First-principles data

formula, functional, energy from the start [eV]
"Si: the Si(001) surface with 2 Br and 2 Si added, structure 16c039", r2SCAN, -2.73